First-principles data

r²SCAN+rVV10 run on orthorhombic Bi3Pb5 (Amm2), (111) face finished: surface energy per unit area = 0.41 J m⁻²
DFT (r2SCAN) run on orthorhombic Si6Y5 (Cmmm), (131) face finished: surface energy per unit area = 1.09 J m⁻²
DFT (r2SCAN) run on triclinic MoN32Ta15Zn8 (P1), (01-1) face finished: surface energy per unit area = 1.87 J m⁻²
r²SCAN+rVV10 run on tetragonal AgCuHgSe4Sn (I-4), (123) face finished: surface energy per unit area = 0.50 J m⁻²